free-standing ZrO$_2$ slab (parent phase: non-polar orthorhombic Pbcn, orientation: (001), cation layers: 2), indexed on a 5.0 × 5.6 × 5.2 Å cell, bare
functional: r²SCAN+rVV10
remark: not checked against measurements
energy of the crystal that it was cut from relative to the bulk monoclinic (P21/c) phase: 142.5 meV per cation

unsupported 8-cation-layer (101) slab cleaved from ferroelectric o-Hf$_{0.5}$Zr$_{0.5}$O$_2$ (Pca21), polar axis c, Hf and Zr in alternate planes, 1×2 cell, with 3 × (F⁻ added on the positive face and O replaced by F on the negative face) per 74 Å² cell
functional: r²SCAN on r²SCAN+rVV10 geometries
remark: not checked against measurements
energy of the crystal that it was cut from relative to the bulk monoclinic (P21/c) phase: 54.6 meV per cation
vacuum level at the polarization's positive face minus that at its negative face: 0.32 eV

free-standing (110) slab of cubic (Fm-3m) HfO$_2$ with 12 cation layers, bare, held to its symmetry
functional: PBEsol on r²SCAN+rVV10 geometries
remark: not checked against measurements
energy of the crystal that it was cut from relative to the bulk monoclinic (P21/c) phase: 203.4 meV per cation